SrLa4ON4 [I4/mmm] by hybrid DFT (HSE06) → calculated smallest direct gap 1.04 eV, calculated band-gap energy (incl. SOC) 0.85 eV
Ca3InO [Pm-3m], (100) surface by RPBE (remark: on the Ca2O side of (100), O next to Ca, H to Ca and In) → E_ads(dissociated H2O, adjacent fragments, RPBE) -1.94 eV
Sc4TlS2 [Cmcm] by r2SCAN+rVV10 → atomic volume 20.4 Å³ per atom
NdTe [Fm-3m], (100) surface by DFT-PBEsol → WF 3.15 eV
CoHf7Zr8O32 [I-42m] by DFT (r2SCAN) → calculated density 7.86 g/cm^3, decomposition energy ΔEd (compound minus competing phases) 67 meV per atom, cohesive energy 7.40 eV per atom
Zn2SnGeAs4 [I-4] by r2SCAN+rVV10 → elongation of the equilibrium morphology 1.04, flatness of the minimum-surface-energy crystal shape 1, fractional area of the dominant set of symmetry-equivalent faces on the Wulff polyhedron 30 %, mean specific surface energy of the Wulff polyhedron 0.86 J m-2, formation energy E_f of 5 nm NPs -0.069 eV per atom, Wulff shape sphericity Ψ 0.97
YRhGe [Pnma], (101) surface by DFT (r2SCAN) → WF 2.96 eV
BiSc6Se5 [C2/m] by r2SCAN+rVV10 → calculated density 5.70 g/cm^3, decomposition energy ΔEd (compound minus competing phases) 53 meV per atom, cohesive energy 5.09 eV per atom, density of states at the Fermi energy 0.53 per eV per atom
BaSrTi2O6 [I4mm] by DFT (r2SCAN) → calculated density 5.55 g/cm^3, decomposition energy ΔEd (compound minus competing phases) 10 meV per atom, cohesive energy 6.45 eV per atom
SrBiO2(NO3) [Cmcm] by DFT (r2SCAN) → atomic volume 15.3 Å³ per atom
B1 LaSb by r2SCAN+rVV10 → calculated density 6.21 g/cm^3, decomposition energy ΔEd (compound minus competing phases) -270 meV per atom, cohesive energy 5.03 eV per atom, density of states at the Fermi energy 0.07 per eV per atom; vs measured: cohesive energy 913 kJ/mol (heats of formation)
NbFeSb [F-43m] by DFT (r2SCAN) → lowest antisite pair formation energy 3.67 eV
Gd2Ru2O7 [Fd-3m], interstitial Li by DFT (r2SCAN) (remark: may include the filling of a band) → Eb of one added Li atom 1.16 eV, insertion voltage for a single Li atom 1.16 V
rhombohedral Al4C3 [R-3m], (11-20) surface by HSE06, as a correction to r2SCAN+rVV10 → HSE06-calculated ionization energy (IE) 5.00 eV, HSE06 electron affinity 2.84 eV
pyrite-type CdSe2 by DD-r2SCANH with spin-orbit coupling → excess of the smallest direct bandgap over the fundamental bandgap at the DD-r2SCANH level 0.23 eV
Co14Ni [P42/mnm], (100) surface by DFT (r2SCAN) → surface energy 2.53 J m-2
HfTi3N4 [Cmmm], neutral N vacancy by DFT (r2SCAN) → change in net magnetic moment per vacancy 0.00 μ_B
Ga2Se3 [R-3m], (11-23) surface by r2SCAN+rVV10 (remark: perhaps lowered by a distortion) → surface energy 0.23 J m-2
MnAsS3 [C2/m], V_Mn^{×}, Mn-rich by r2SCAN+rVV10 → E_form 3.47 eV
Cd5TeSe4 [P3m1], Cd_i by r2SCAN+rVV10 (remark: may include the filling of a band) → Eb of one added Cd atom -1.68 eV
Nb3Si2 [P4/mbm] by DFT (r2SCAN) → surface energy for the energetically favored orientation and termination 1.77 J m-2, work function of the most stable termination of the lowest-energy surface 4.54 eV
BaZnGaF7 [P21/c] by DFT (r2SCAN) → hole polaron level above the VBM 3.26 eV, energy gain upon hole self-trapping 1.512 eV
BiCd2O2(AsO4) [Cmc21] by r2SCAN+rVV10 (remark: or more) → hole effective mass in the heaviest direction 50 m0
Cu2NiTeO6 [I212121], element: Cu by PBEsol+U+V → average Hubbard interaction ⟨U⟩ by the linear-response (LR) method 9.37 eV, metal–ligand Hubbard ⟨V⟩ (LR) 0.88 eV, fraction of d character at the top of the valence band in PBEsol+U+V 11 %
LiPb2NiO6 [P1] by DFT (r2SCAN) → shear modulus 58 GPa, Young modulus 146 GPa
Ti5VRh6 [P4/mmm], (111) surface by DFT (r2SCAN) → WF 3.76 eV
CaZnTeSe [R3m] by r2SCAN+rVV10 → calculated density 4.08 g/cm^3, decomposition energy ΔEd (compound minus competing phases) 234 meV per atom, cohesive energy 3.48 eV per atom
scheelite-type BaWO4 [I41/a], (001) surface by HSE06, as a correction to r2SCAN → HSE06 electron affinity 1.70 eV, HSE06-calculated ionization energy (IE) 8.13 eV
DyBiSe3 [R3m] by an optimally tuned hybrid (PBE-based) (remark: 4f levels left out) → calculated smallest vertical gap minus fundamental gap at the optimally tuned hybrid level 0.00 eV, tuned short-range Hartree–Fock exchange fraction 32.6 %, Wannier function spread (tuning orbital) 3.03 Å²
Sc2S3 [Fddd], N_S by the study of a defect (r2SCAN, against HSE06's band edges, with one trapped carrier's self-interaction removed) → defect formation enthalpy at mid-gap EF under the growth conditions most favourable to the defect 1.70 eV
Mn2CoGe [Imm2], (100) surface by DFT (r2SCAN) → surface energy 1.58 J m-2
Cu3Si [P63/mmc] by DFT (r2SCAN) → E_form -0.05 eV per atom; vs measured: Cu3Si (phase not stated): formation enthalpy -13.6 kJ/mol